Mg5CdO6 (space group P2/m) by optB88-vdW -> volume 10 Å³ per atom
CaAl₂C₂ (space group P3̄m1) by PBEsol -> elastic Debye temperature 848.5 K
K₂Na₂ZrS₃Se (space group Cm) by PBEsol -> computed smallest direct gap 3.114 eV
V₆CN₅ (space group P3̄m1) by HSE06 -> energy of formation -0.9 eV per atom